Within r²SCAN, a (010) film of InBi (about 8 Å thick (on the ordered crystal's own axes), with Al for the outermost In) (remark: doubtful) is found to have a density of states within about 0.2 eV of the Fermi level of 0.601 states/eV per atom.

Within r²SCAN, Ni2IrLa (#160) is found to have a density of states within about 0.2 eV of the Fermi level of 0.618 states/eV per atom and a mean Fermi velocity of 3.327 10⁵ m/s.